Simulation summary

Task: estimate the HSE06 on r2SCAN+rVV10 geometries result for polar orthorhombic ZrO2 (space group 29) with cation-site Sr at 3.12% and compensating O vacancies on 1.56% of the O sublattice (film constrained in plane to the (001) net of the polar phase, biaxially strained by -2%, own lowest-energy orientation, alloy modeled by one Zr31SrO63 SQS) (remark: not checked against measurements).
Answer: theoretical band gap (counting any defect levels) 5.1 eV

Task: estimate the LAK on r2SCAN geometries result for an O atom (bonded to 2 In and 2 Zn; 3.96 Å from the defect) at an O vacancy (charge 0; the missing O was bonded to 2 In and 2 Zn; nearest metals In at 1.7 Å, Zn at 2.3 Å, In at 2.5 Å, Zn at 2.6 Å and Zn at 3.1 Å) in amorphous In-Zn oxide (In:Zn = 1:3) (remark: such values missed their lab check; a learned potential made the glass; it may ionize in a larger cell; includes a lasting rearrangement of the glass).
Answer: quadrupole coupling C_Q of ¹⁷O -2.13 MHz

Q: What does HSE06 ΔSCF on r2SCAN+rVV10 geometries give for a Hf atom (in C13H17HfO; bonded to O and 10 C, and to N of the surface) of the adsorbed product of the step N-H* + Hf(MeCp)2Me(OMe) → N-Hf(MeCp)2(OMe)* + CH4 on β-Si3N4(0001) with 6.0 NH2 and 6.0 NH per nm² (coverage 0.67 per nm²) (remark: not checked against measurements; the product may have lower forms; less sure for a transition metal in a compound)?
A: The core-level Hf 4f7/2 binding-energy shift (relative to Hf bonded to O and 11 C in gaseous Hf(MeCp)2Me(OMe)) is -0.52 eV.

Q: What does HSE06 + Boltzmann transport with a constant mean free path give for LiCu2Sn [P63/mmc] (r2SCAN structure) (remark: not checked against measurements)?
A: The transverse orbital magnetoresistance Δρ/ρ (averaged over three axes, with field times mean free path at 100 T nm) is 1.2 %, the transverse orbital magnetoresistance Δρ/ρ (averaged over three axes, with field times mean free path at 1000 T nm) is 24 %, the longitudinal orbital magnetoresistance Δρ/ρ (averaged over three axes, with field times mean free path at 100 T nm) is 0.33 % and the longitudinal orbital magnetoresistance Δρ/ρ (averaged over three axes, with field times mean free path at 1000 T nm) is 6.4 %.

Task: estimate the r2SCAN with HSE06 band edges result for As in an interstitial position in monoclinic tungsten(VI) oxide [P2_1/c, #14] (under the most favourable growth conditions for the dopant, Δμ_As = 0 eV relative to the elemental phase) (remark: a lower state may be missing; not checked against measurements).
Answer: formation energy with Fermi level at valence band top (charge +3) -7.33 eV and formation energy with Fermi level in mid gap -2.67 eV

Task: estimate the HSE06 (partly with r2SCAN force constants) + T-matrix and Boltzmann transport result for Si on P's site in zinc-blende GaP [F-43m] (charge -1, no free-carrier scattering, 1e20 defects/cm³) (remark: the same calculation in r2SCAN missed its lab check on dopants that give free carriers).
Answer: mean phonon-defect scattering rate from the mass change alone (0.5 THz) 1.5e-05 ns⁻¹, mean phonon-defect scattering rate from the mass change alone (1 THz) 0.00026 ns⁻¹, mean phonon-defect scattering rate from the mass change alone (1.5 THz) 0.0015 ns⁻¹, mean phonon-defect scattering rate from the mass change alone (2 THz) 0.0060 ns⁻¹ and mean phonon-defect scattering rate from the mass change alone (3 THz) 0.061 ns⁻¹

Q: What does transition-state theory with Eckart tunneling on ωB97M-V//ωB97X-D3(BJ) give for the gas-phase reaction CH3CH2SH + Si(OCH3)(OSiH3)3 → CH3OH + Si(OSiH3)3(SCH2CH3) (second reactant: a molecular model of a methoxy group; surface modeled: silica) (remark: not checked against measurements)?
A: The log10 of the reaction probability per collision (100 °C, high-pressure limit) is -25.3, the log10 of the reaction probability per collision (200 °C, high-pressure limit) is -21.6, the log10 of the reaction probability per collision (300 °C, high-pressure limit) is -19.1 and the log10 of the reaction probability per collision (400 °C, high-pressure limit) is -17.4.

Task: estimate the r²SCAN result for Zn solute at the (20-21)[1-210] symmetrical tilt grain boundary in hcp Ru (substitutional at the most open Ru site, one solute per 0.72 nm²) (remark: this method missed its lab check).
Answer: segregation energy from a substitutional site in bulk Ru (negative if bound) -0.75 eV

Task: estimate the r2SCAN+rVV10 result for Y–Si co-doped polar o-phase HfO2 (Pca2_1) with Y on 6.25% and Si on 3.12% of cation sites, compensated by vacancies on 1.56% of O sites (unstressed, disorder represented by a single Hf29Y2SiO63 quasirandom cell) (remark: not checked against measurements).
Answer: mean optical permittivity 4.61

Q: What does GGA-PBEsol give for the Ta(110)–Cu(111) contact (bcc Ta, fcc Cu) (lowest-energy of 3 small configurations, bottom to top, 10:14 surface-cell matching, strain up to 1.6%, close-packed rows rotated 9° between crystals, ~25% of atoms randomly swapped between the two interface planes) (remark: the same calculation in r2SCAN missed its lab check; the mixing is imposed, and needn't be stable)?
A: The work of adhesion (between the lower Ta and the upper Cu, including the energy of unmixing) is 3.13 J/m².

Q: What does HSE give for a Si dangling bond (backed by three Si) near the interface of Al2O3 on Si(001) (0.5 Å into the Si from interface 2, the lower (001) face of Si against Al2O3, total charge 0, reaction: Si• + HF → Si-F + H) (remark: one path at one site in one model; the released atom ends up bonded, not free; an end point may not be fully relaxed; more than one step, with one saddle converged; not checked against measurements)?
A: The energy of the transition state relative to the neutral dangling bond alone and HF in the gas is 0.31 eV.

Q: What does rev-vdW-DF2 give for SiH3SiHSiH3 adsorbed on Mo/Si-terminated tetragonal MoSi2(110) (remark: this method missed its lab check; an adsorbate has partly split; some starts fell apart, so it may be short-lived)?
A: The formation energy (against SiH4(g) and H2(g)) is -2.97 eV.